Computed values

compound & symmetry & expt. & functional & calculated VBM–CBM gap [eV] \\
\hline
Sn3CuAg2 & R-3c, no. 167 & - & HSEsol & 0.0 \\
NiPt & C2/m & Pt0.5Ni0.5 (alloy, disordered fcc, Fm-3m): band gap 0 eV (a metal, no gap) & HSE & 0.0 \\